Within r²SCAN+U, Ba6PuO8 in Fm-3m, #225 is found to have an average Bader charge of Ba of 1.51 e, an average Bader charge of Pu of 2.33 e and an average Bader charge of O of -1.42 e.
NiCu2Au in I-4m2, #119 was studied in DFT-r2SCAN, where its Re ε_r at 633 nm wavelength equals -7.7 and its imaginary permittivity ε″ at 633 nm equals 21.
Within r²SCAN+rVV10, K2NaBAs2 in C2/m, #12 is found to have a conduction-band density-of-states effective mass of 1.3 m0, an effective density of states in the conduction band at 300 K of 3.8e+19 cm⁻³, an E_CB2 − E_CB1 of 0.24 eV, a m_h* of 1.5 m0, a m_h* (DOS) of 2.1 m0 and a N_v at 300 K of 7.4e+19 cm⁻³.
CeYPdSe3 in Cmcm, #63 was studied in DFT-r2SCAN, where its d_NN(Pd–Se) equals 2.55 Å, its d_NN(Y–Se) equals 2.87 Å and its d_NN(Ce–Se) equals 2.96 Å.